At the optB88-vdW level, the (001) surface of Mg2LaPd (Cmcm) (12.4 Å film) (remark: doubtful: it includes the strain energy of another functional's geometry) shows a γ_surf of 0.93 J/m2.
According to MACE-MPA-0 (machine-learned potential), the (1 1 0) Sc3Se surface (I-4) (film thickness 7.8 Å) (remark: doubtful) has a γ_surf of 1.04 J/m2.
At the hybrid DFT (HSE06) level, the (1 1 0) Mo5Ag surface (C2/m) (film thickness 7.7 Å) (remark: doubtful: it includes the strain energy of another functional's geometry) shows a γ_surf of 2.84 J/m2.
According to DFT (r2SCAN), the (1 1 0) HfZr3VN5 surface (I4mm) (film thickness 6.7 Å) (remark: not the ground state) has a γ_surf of 1.62 J/m2.
At the hybrid DFT (HSE06) level, the (100) surface of MgGa5 (C2/m) (9.1 Å film) (remark: doubtful: it includes the strain energy of another functional's geometry) shows a γ_surf of 0.57 J/m2.
At the MACE-MPA-0 (machine-learned potential) level, the (010) surface of TaW2Mo (Imm2) (4.5 Å film) shows a γ_surf of 2.92 J/m2.
According to DFT (PBEsol), the (110) surface of Fe4NiAl5 (P4/mmm) (8.1 Å film) has a γ_surf of 2.22 J/m2.
At the r²SCAN+SOC level, the (0 0 1) ZrCoSi surface (Pnma) (film thickness 14.1 Å) (remark: doubtful: it includes the strain energy of another functional's geometry) shows a γ_surf of 2.68 J/m2.
According to DFT (PBEsol), the (1 0 0) La2PtGa surface (P21/m) (film thickness 17.1 Å) has a γ_surf of 0.94 J/m2.
According to HSE12s+SOC, the (1 1 0) ordered Ta2W0.5Mo0.5 surface (P4/mmm) (film thickness 9.1 Å) (remark: doubtful: it includes the strain energy of another functional's geometry) has a γ_surf of 2.89 J/m2.
According to SevenNet-l3i5 (machine-learned potential), the (1 0 1) Ti4NbGa3 surface (I4/mcm) (film thickness 11.2 Å) has a γ_surf of 1.55 J/m2.
According to hybrid DFT (HSE06), the (11-20) surface of Zr3MoAl2N2 (P3m1) (7.9 Å film) (remark: doubtful: it includes the strain energy of another functional's geometry) has a γ_surf of 1.85 J/m2.
According to DFT (r2SCAN), the (1 1 0) ordered BaSe0.5Te0.5 surface (P4/mmm) (film thickness 16.9 Å) has a γ_surf of 0.29 J/m2.
According to DFT (r2SCAN), the (100) surface of Ba5Sr4 (I4/mmm) (14.3 Å film) has a γ_surf of 0.35 J/m2.
According to hybrid DFT (HSE06), the (1 0 0) HgZn2S2Te surface (Imm2) (film thickness 6.0 Å) has a γ_surf of 0.27 J/m2.
According to hybrid DFT (HSE06), the (0 1 0) TiIrGe surface (Pnma) (film thickness 3.9 Å) (remark: doubtful: it includes the strain energy of another functional's geometry) has a γ_surf of 1.86 J/m2.
According to vdW-DF-C09, the (10-10) ScZn2 surface (P63/mmc) (film thickness 13.5 Å) (remark: doubtful: it includes the strain energy of another functional's geometry) has a γ_surf of 1.91 J/m2.
At the MACE-MPA-0 (machine-learned potential) level, the (0 0 1) Ti4NiAl7 surface (Immm) (film thickness 12.0 Å) shows a γ_surf of 1.77 J/m2.
According to MS-PBEl, the (1 1 0) NiSbTe surface (P213) (film thickness 8.9 Å) (remark: doubtful: it includes the strain energy of another functional's geometry) has a γ_surf of 0.67 J/m2.
At the DFT (PBEsol) level, the (010) surface of PbCd2SeTe2 (Cm) (6.8 Å film) shows a γ_surf of 0.25 J/m2.
According to optPBE-vdW, the (110) surface of Sc5RuAl4 (P4/mmm) (4.7 Å film) (remark: doubtful: it includes the strain energy of another functional's geometry) has a γ_surf of 1.47 J/m2.
According to WC, the (1 0 0) BeCd3S4 surface (I-42m) (film thickness 14.0 Å) (remark: doubtful: it includes the strain energy of another functional's geometry) has a γ_surf of 1.07 J/m2.
According to DFT (PBEsol), the (1 0 0) SrBe2N2 surface (I4/mcm) (film thickness 5.6 Å) has a γ_surf of 2.15 J/m2.
According to hybrid DFT (HSE06), the (1 0 0) LaAgCuGe2 surface (I-4m2) (film thickness 4.3 Å) (remark: doubtful: it includes the strain energy of another functional's geometry) has a γ_surf of 1.17 J/m2.
At the DFT (PBEsol) level, the (11-20) HfTaNb surface (P3m1) (film thickness 7.0 Å) shows a γ_surf of 2.22 J/m2.
At the DFT (PBEsol) level, the (0 1 0) Pb2CdS2Se surface (P1) (film thickness 4.2 Å) shows a γ_surf of 0.23 J/m2.
At the r²SCAN+SOC level, the (11-20) surface of BaSrIrGa (R3m) (6.5 Å film) (remark: doubtful: it includes the strain energy of another functional's geometry) shows a γ_surf of 0.66 J/m2.
According to MACE-MPA-0 (machine-learned potential), the (0 0 1) Ti5O2 surface (C2/c) (film thickness 5.4 Å) has a γ_surf of 1.89 J/m2.
According to PET-OMat-S (machine-learned potential), the (0 1 0) Pd5Ag surface (Cmmm) (film thickness 5.9 Å) has a γ_surf of 1.50 J/m2.
According to PET-OMAD-S (machine-learned potential), the (10-10) surface of RuIr (P-3m1) (7.0 Å film) has a γ_surf of 2.95 J/m2.
At the WC level, the (1 1 0) WMn2Si surface (Fm-3m) (film thickness 8.1 Å) (remark: doubtful: it includes the strain energy of another functional's geometry) shows a γ_surf of 3.05 J/m2.
At the DFT (r2SCAN) level, the (111) surface of Hf3Si (Pm-3m) (9.7 Å film) shows a γ_surf of 1.72 J/m2.